First-principles data

- Hg4BiS2Cl5 (space group P21), Pb(Hg) defect (site 2 of 4), 1 out of 8: DFT (r2SCAN) unit-cell parameter a 8.162 Å, lattice constant b 10.64 Å, c-axis lattice parameter 9.087 Å, ⟨d_NN⟩ (dopant site, 2-fold coordination) 2.849 Å, relative change in volume per atom 3.003 %
- Pt2Mg3 (space group C2/m): DFT (r2SCAN) unit-cell parameter a 7.696 Å, lattice constant b 4.438 Å, c-axis lattice parameter 5.374 Å, density 8.380 g/cc, ⟨d_NN⟩ 2.676 Å, average distance from Mg to its 6 nearest neighbors 2.756 Å
- Zn4S3Te (space group Amm2): DFT (r2SCAN) unit-cell parameter a 3.948 Å, lattice constant b 7.899 Å, c-axis lattice parameter 11.13 Å
- dipalladium silicide (Pd2Si) (space group P31m), Mg(Pd) defect (4-fold site), 1 out of 18: DFT (r2SCAN) unit-cell parameter a 6.586 Å, c-axis lattice parameter 3.427 Å, ⟨d_NN⟩ (dopant site, 4-fold coordination) 2.645 Å, relative change in volume per atom 1.004 %
- wolframite-type magnesium molybdate, Ga(Mg) defect, 1 out of 4: DFT (r2SCAN) unit-cell parameter a 4.647 Å, lattice constant b 5.667 Å, c-axis lattice parameter 4.897 Å, ⟨d_NN⟩ (dopant site, 6-fold coordination) 2.016 Å, relative change in volume per atom -1.049 %
- W2IrRh (space group I4/mmm): DFT (r2SCAN) unit-cell parameter a 3.888 Å, c-axis lattice parameter 7.806 Å
- litharge (plumbous oxide), Nb(Pb) defect, 1 out of 16: r²SCAN+rVV10 unit-cell parameter a 3.998 Å, c-axis lattice parameter 4.825 Å, ⟨d_NN⟩ (dopant site, 4-fold coordination) 1.955 Å, relative change in volume per atom -3.035 %
- YCo2P2 (space group P4/nmm), Zn substituting for Co (4-fold site), 1 in 16: DFT (r2SCAN) unit-cell parameter a 3.919 Å, c-axis lattice parameter 9.042 Å, ⟨d_NN⟩ (dopant site, 4-fold coordination) 2.432 Å, relative change in volume per atom 1.027 %
- V2Pt3Zn (space group P4/mmm): DFT (r2SCAN) unit-cell parameter a 2.730 Å, c-axis lattice parameter 11.36 Å, density 14.76 g/cc, ⟨d_NN⟩ 2.685 Å, shortest interatomic contact 2.666 Å
- Rh5In6 (space group Immm), Pb(In) defect (12-fold site), 16.7% Pb-doped: DFT (r2SCAN) unit-cell parameter a 4.538 Å, lattice constant b 6.345 Å, c-axis lattice parameter 13.73 Å, ⟨d_NN⟩ (dopant site, 12-fold coordination) 3.013 Å, relative change in volume per atom 2.005 %
- Zn3Al2Se6 (space group R3): DFT (r2SCAN) unit-cell parameter a 6.871 Å, c-axis lattice parameter 19.32 Å
- K2WCl4Br2 (space group I4/m): DFT (r2SCAN) unit-cell parameter a 6.922 Å, c-axis lattice parameter 10.55 Å